DFT results

According to transition-state theory on PBE0-D3(BJ), the gas-phase reaction WCp2H2 + HF → WCpH2F + CpH (remark: not checked against measurements; the barrier from the reactants' complex may be much higher) has a log10 of the pseudo-first-order rate constant in s⁻¹ at 100 Pa of co-reactant and 200 °C of -13.1, a log10 of the pseudo-first-order rate constant in s⁻¹ at 100 Pa of co-reactant and 300 °C of -10.2 and a log10 of the pseudo-first-order rate constant in s⁻¹ at 100 Pa of co-reactant and 400 °C of -8.3.
According to RPBE//rev-vdW-DF2, Al(Me-amd)I* → AlI* + Me-amd* on the Al/Ni-terminated NiAl(110) surface (Me-amd: N,N'-dimethylacetamidinate) (remark: only an estimate, as no saddle converged) has an activation energy from the adsorbed reactant of 0.71 eV.
At the r2SCAN+rVV10//rev-vdW-DF2 level, the reaction Co(CO)* → Co* + CO* on Si-terminated CoSi2(111) precovered with 8.1 O per nm² (1.12 nm² cell) (remark: this method puts whole depositions too far uphill; the surface itself rearranges; the layer rearranges into a lower form than its reference; an adsorbed state may be short-lived; the layer has a lower arrangement that the search missed; the search may have missed a lower arrangement of the layer; may include a further rebuilding of the surface) shows a ΔE_r (each adsorbed species calculated separately) of -0.03 eV.
At the PBEsol on rescaled r2SCAN geometries level, an unsupported Ø 0.48 nm nanowire with [100] axial orientation, made of PtAl in P213 (6 atoms per repeat, as Al3Pt3) (remark: partly reconstructed from the ideal cut) shows a DOS at E_F of 0.374 states/(eV atom).